| Crystal | Case | Theory | Remark | Average phonon-defect scattering rate at 0.5 THz [ns⁻¹] | Average phonon-defect scattering rate at 1 THz [ns⁻¹] | Average phonon-defect scattering rate at 1.5 THz [ns⁻¹] | Average phonon-defect scattering rate at 2 THz [ns⁻¹] | Average phonon-defect scattering rate at 3 THz [ns⁻¹] |
|---|---|---|---|---|---|---|---|---|
| zincblende indium(III) phosphide | interstitial Au atom (Au$_{i}$), +1 charge state, 1 × 10²⁰ defects per cm³, excluding phonon scattering by free carriers | r2SCAN + T-matrix and Boltzmann transport | this method missed its lab check on dopants that give free carriers; the defect's scattering is probably a little low | 0.35 | 190 | 74 | 76 | 85 |